Computed values

Mo$_4$S$_5$Se$_2$Te [Pm, #6], free-standing 2D crystal, 1 monolayer by HSE06+D3 => energy of cleavage 0.34 J m⁻²
ZrTi$_2$SnSe$_8$ [P2/m, #10], free-standing 2D crystal, 1 monolayer by r²SCAN+D3(BJ) => energy of cleavage 0.36 J m⁻²
In$_2$SiS$_2$Se [P$\bar{1}$, #2], free-standing 2D crystal, layer count 2 by r²SCAN+rVV10 => energy of cleavage 0.41 J m⁻²
GeC [P2/m, #10], free-standing 2D crystal, layer count 3 by PET-OMat-S+D3(BJ) (machine-learned potential) => energy of cleavage 0.40 J m⁻²
Ga4Se3S [Cm], sheet, 1 layer by SevenNet-l3i5+D3(BJ) (machine-learned potential) => energy of cleavage 0.31 J m⁻²
Co$_2$NiTe$_6$ [P$\bar{3}$1m, #162], free-standing 2D crystal, layer count 2 by LDA => energy of cleavage 0.62 J m⁻²
ZrICl [C2/m, #12], free-standing 2D crystal, 1 monolayer by PET-OMAD-S+D3(BJ) (machine-learned potential) => energy of cleavage 0.52 J m⁻²
Sr2SeBr2 [R-3m], sheet, 1 layer by r²SCAN+D3(BJ) => energy of cleavage 0.17 J m⁻²
W$_2$SeTe$_3$ [P2$_1$/m, #11], free-standing 2D crystal, 1 monolayer by vdW-DF2 => energy of cleavage 0.28 J m⁻²
AsO$_2$ [Pnma, #62], free-standing 2D crystal, 1 monolayer by SevenNet-0+D3(BJ) (machine-learned potential) => energy of cleavage 0.78 J m⁻²
Cu$_2$Te [Cmcm, #63], free-standing 2D crystal, 1 monolayer by rVV10 (remark: doubtful) => energy of cleavage 0.70 J m⁻²
MgPSe$_3$ [R$\bar{3}$, #148], free-standing 2D crystal, 1 monolayer by r²SCAN+D3(BJ) => energy of cleavage 0.28 J m⁻²
ScAgP2Se6 [P-31c], sheet, 2 layers by rVV10 => energy of cleavage 0.36 J m⁻²
Mo$_2$Se$_3$Te [Pm, #6], free-standing 2D crystal, layer count 2 by r²SCAN+rVV10 => energy of cleavage 0.35 J m⁻²
Ti2SiAsTe2 [P-4m2], sheet, 1 layer by LDA => energy of cleavage 0.30 J m⁻²
SnPt$_2$S$_2$Se$_4$ [C2/m, #12], free-standing 2D crystal, layer count 2 by r²SCAN+D3(BJ) => energy of cleavage 0.40 J m⁻²
SbP [R3m, #160], free-standing 2D crystal, layer count 2 by rVV10 => energy of cleavage 0.73 J m⁻²
Ta$_3$TeI$_7$ [P6$_3$mc, #186], free-standing 2D crystal, layer count 2 by r²SCAN+D3(BJ) => energy of cleavage 0.34 J m⁻²
ZrSHBr [R3m, #160], free-standing 2D crystal, layer count 4 by rVV10 => energy of cleavage 0.62 J m⁻²
ZrTe$_3$ [P2$_1$/m, #11], free-standing 2D crystal, 1 monolayer by rVV10 => energy of cleavage 0.42 J m⁻²
Re$_2$SSe$_2$Te [P$\bar{1}$, #2], free-standing 2D crystal, 1 monolayer by PET-OMat-S+D3(BJ) (machine-learned potential) => energy of cleavage 0.50 J m⁻²
H$_2$P$_2$ZrO$_6$ [P$\bar{3}$, #147], free-standing 2D crystal, layer count 2 by PET-OMat-S+D3(BJ) (machine-learned potential) => energy of cleavage 0.41 J m⁻²
HfTeSe4 [C2/m], sheet, 2 layers by PET-OMat-S+D3(BJ) (machine-learned potential) => energy of cleavage 0.39 J m⁻²
CdI2-type SiS$_2$, free-standing 2D crystal, layer count 2 by r²SCAN+rVV10 => energy of cleavage 0.30 J m⁻²
TlCuSe [P4/nmm, #129], free-standing 2D crystal, 1 monolayer by r²SCAN+rVV10 => energy of cleavage 0.44 J m⁻²
BiSbTe$_3$ [Pmn2$_1$, #31], free-standing 2D crystal, layer count 2 by rVV10 => energy of cleavage 0.46 J m⁻²
WMoS4 [Cmm2], sheet, 4 layers by PET-MAD-S 1.6+D3(BJ) (machine-learned potential) => energy of cleavage 0.57 J m⁻²
TiSTe [P2/m, #10], free-standing 2D crystal, 1 monolayer by rVV10 => energy of cleavage 0.45 J m⁻²
SbSe2 [P-3m1], sheet, 1 layer by vdW-DF2 => energy of cleavage 0.31 J m⁻²
ZnMoO$_4$ [C2/c, #15], free-standing 2D crystal, 1 monolayer by rVV10 => energy of cleavage 0.43 J m⁻²
HfZrS$_4$ [C2/c, #15], free-standing 2D crystal, 1 monolayer by r²SCAN+D3(BJ) => energy of cleavage 0.33 J m⁻²
ZrS$_2$Br$_2$ [P$\bar{1}$, #2], free-standing 2D crystal, 1 monolayer by rVV10 => energy of cleavage 0.28 J m⁻²